Simulation summary

[rev-vdW-DF2] SnPtSe4 in P2/m, monoclinic: E_form = -0.4 eV per atom
[SCAN] GaAsP2S6 in P21, monoclinic: calculated direct band gap = 1.068 eV